Fe2GaO4 (Fd-3m): theory against experiment

Lattice constant a
- experiment: 8.368 Å (spinel)
- calculated, PBEsol: 8.354 Å

Net moment
- experiment: 0.679 μB (saturation moment per atom, spinel, quenched)
- experiment: 0.667 μB (saturation moment per atom, spinel, slowly cooled)
- calculated, PBEsol: 1.286 μB/atom
- calculated, PBE: 1.286 μB/atom
- calculated, r2SCAN: 1.286 μB/atom
- calculated, PBE+U: 1.286 μB/atom
- calculated, rSCAN: 1.286 μB/atom